Within r²SCAN, monoclinic Ag2TaXeF11 (space group #15) is found to have a theoretical density of 4.99 g/cm^3, a signed distance to the hull of all other phases (positive above) of 12 meV per atom and an E_coh per atom of 3.59 eV atom⁻¹.